DFT results

Task: estimate the ωB97X-D3(BJ) result for the transition state of the gas-phase protolysis Ru(C2H5)Cp(CO)2 + CH3CH2OH → Ru(CH3CH2O)(C2H5)(CO)2 + CpH (singlet path).
Answer: d(Ru–C) of the breaking bond 2.49 Å, Mayer bond order for the Ru-C bond being cleaved 0.70, d(H–O) of the breaking bond 1.39 Å, Mayer bond order for the H-O bond being cleaved 0.25, r_Ru–O (forming bond) 2.04 Å and forming-bond Ru-O Mayer BO 0.46

Q: What does ωB97X-D3(BJ) give for the gas-phase ligand exchange Ru(C2H5)Cp(CO)2 + Al(CH3)3 → Ru(C2H5)(CH3)(CO)2 + Al(CH3)2Cp?
A: The internuclear separation of the reacting Ru–C bond in the first reactant is 2.25 Å, the MBO(Ru–C) for the reacting bond in the first reactant is 1.82, the Hirshfeld charge q_Ru in reactant 1 is 0.33 e, the R_Al–C (reacting bond in reactant 2) is 1.96 Å, the Al–C Mayer bond order in the second reactant (reacting bond) is 1.05 and the Hirshfeld atomic charge q(Al) in the second reactant is 0.59 e.

Q: What does ωB97X-D3(BJ) give for the gas-phase reaction CpRu(CO)₂Et + HBr → Ru(C₂H₅)Br(CO)₂ + cyclopentadiene?
A: The internuclear separation of the reacting Ru–C bond in the first reactant is 2.25 Å, the MBO(Ru–C) for the reacting bond in the first reactant is 1.82, the Hirshfeld charge q_Ru in reactant 1 is 0.33 e, the R_H–Br (reacting bond in reactant 2) is 1.42 Å and the H–Br Mayer bond order in the second reactant (reacting bond) is 0.99.

Task: estimate the ωB97X-D3(BJ) result for the gas-phase reaction CpRu(CO)₂Et + CH₃SH → Ru(C₂H₅)(CH₃S)(CO)₂ + cyclopentadiene.
Answer: internuclear separation of the reacting Ru–C bond in the first reactant 2.25 Å, MBO(Ru–C) for the reacting bond in the first reactant 1.82, Hirshfeld charge q_Ru in reactant 1 0.33 e, R_H–S (reacting bond in reactant 2) 1.34 Å and H–S Mayer bond order in the second reactant (reacting bond) 0.98